DFT results

Task: estimate the PET-OMat-S (machine-learned potential) result for TaSi4GeC4 [#8].
Answer: min. optical phonon freq. at Γ (imag. as negative) 89.39 cm⁻¹

Q: What does RS-DDH give for NbRhSi [F-43m] (on the lattice of NbRhGe)?
A: The calculated electronic band gap is 0.77 eV.

Q: What does DFT (PBEsol) give for LaYSnSe [#160]?
A: The (ρλ)_avg over directions is 34.80 10⁻¹⁶ Ω m², the bulk resistivity × MFP, basal plane is 29.72 10⁻¹⁶ Ω m², the ρλ along the c-axis is 52.83 10⁻¹⁶ Ω m², the ν_VRH is 0.329, the speed of sound (longitudinal, polycrystalline) is 3.889 km/s and the polycrystalline shear wave velocity is 1.962 km/s.

Task: estimate the M06-2X result for LiZnBO3 [#2].
Answer: calculated minimum direct energy gap 8.907 eV